First-principles data

TM predicts that calcium fluorobromide (F-43m) has a mean atomic volume of 22 Å3/atom.
r2SCAN predicts that lanthanum yttrium oxide (R-3) has a lowest ω_opt(Γ) (< 0 if imaginary) of 122.4 1/cm, a mean high-frequency relative permittivity of 4.058, a n_avg (long-wavelength limit, mean over directions) of 2.014 and a refractive index difference n_e − n_o of -0.045.
PBEsol gives CdMgSe3Zn (P21) a hole effective mass (harmonic mean over directions) of 0.375 m_0, a Hill-averaged shear modulus G_H of 17.95 GPa, an isotropic Young's modulus in the Voigt–Reuss–Hill (VRH) scheme of 48.49 GPa, a frequency of the highest optical mode at Γ in the computed cell of 276.4 1/cm, an excess enthalpy over a mechanical mixture of Cmc21 MgZn2Se3 and Cmc21 MgCd2Se3 of 0.729 meV per atom and a ν_VRH of 0.350.
PET-OMat-S+D3(BJ) (machine-learned potential) predicts that Al5As4Sb (I-4m2) has a bulk modulus B of 69 GPa.
optB88-vdW gives HgPb2SeTe2 (Imm2) (remark: doubtful: it includes the strain energy of another functional's geometry) an E_form of -0.3 eV per atom.
PET-OMat-S (machine-learned potential) gives Pd2V3 (I4/mmm) a bulk modulus B of 171 GPa.
PBEsol predicts that B6Ni5Pt (Cm) (remark: without LO-TO splitting) has a highest optical phonon frequency at Γ of 786 1/cm.
AM05 gives Mg2Cd2Se2TeS (P1) a mean atomic volume of 28 Å3/atom.